First-principles data

At the DFT (r2SCAN) level, ZrN (Fm-3m) (in tension along [111], other stresses relaxed) (remark: past the first instability in r2SCAN) shows a transverse strain (perpendicular to the load and to [1-10], at 35% tensile strain) of -4.2 %, a transverse strain (perpendicular to the load and to [1-10], at 37.5% tensile strain) of -4.1 %, a transverse strain (perpendicular to the load and to [1-10], at 40% tensile strain) of -4.1 %, a transverse strain (perpendicular to the load and to [1-10], at 42.5% tensile strain) of -4.2 %, a transverse strain (perpendicular to the load and to [1-10], at 45% tensile strain) of -4.2 % and a transverse strain (perpendicular to the load and to [1-10], at 47.5% tensile strain) of -4.4 %.

According to DFT (r2SCAN), TaAl3 (I4/mmm) (D022 structure, under a constant hydrostatic pressure of 4 GPa, in tension along [100], other stresses relaxed, stress and strain counted from the hydrostatic state) has a transverse strain (along [010], at 1% tensile strain) of -0.4 %, a transverse strain (along [010], at 2.5% tensile strain) of -0.9 %, a transverse strain (along [010], at 5% tensile strain) of -1.7 %, a transverse strain (along [010], at 7.5% tensile strain) of -2.5 %, a transverse strain (along [010], at 10% tensile strain) of -3.5 % and a transverse strain (along [010], at 12.5% tensile strain) of -4.6 %.

At the DFT (r2SCAN) level, an ordered alloy formed by replacing 1 out of every 16 Mo atoms with In in Mo (Im-3m) (neutral Mo15In cell of symmetry Pm-3m, in tension along [100], other stresses relaxed) shows a transverse strain (along [010], at 1% tensile strain) of -0.3 %, a transverse strain (along [010], at 2.5% tensile strain) of -0.7 %, a transverse strain (along [010], at 5% tensile strain) of -1.4 %, a transverse strain (along [010], at 7.5% tensile strain) of -2.1 %, a transverse strain (along [010], at 10% tensile strain) of -2.8 % and a transverse strain (along [010], at 11.2% tensile strain) of -3.3 %.

At the r²SCAN+rVV10 level, BN (P6_3/mmc) (layered hexagonal structure, in tension along [10-10], other stresses relaxed) shows a transverse strain (along [-12-10], at 15% tensile strain) of -1.7 %, a transverse strain (along [-12-10], at 17.5% tensile strain) of -1.7 %, a transverse strain (along [-12-10], at 20% tensile strain) of -1.6 % and a transverse strain (along [-12-10], at 22.5% tensile strain) of -1.3 %.

At the DFT (r2SCAN) level, Ru (Fm-3m) (in tension along [110], other stresses relaxed) shows a transverse strain (perpendicular to the load and to [001], at 1% tensile strain) of 0.0 % and a transverse strain (perpendicular to the load and to [001], at 2.5% tensile strain) of 0.0 %.

According to DFT (r2SCAN), an ordered alloy with Rh on 1 of 16 W sites in W (Im-3m) (neutral W15Rh cell of symmetry Pm-3m, in tension along [100], other stresses relaxed) has a transverse strain (along [010], at 13.9% tensile strain) of -4.4 %, a transverse strain (along [010], at 15% tensile strain) of -4.8 %, a transverse strain (along [010], at 16.2% tensile strain) of -5.4 % and a transverse strain (along [010], at 17.5% tensile strain) of -6.0 %.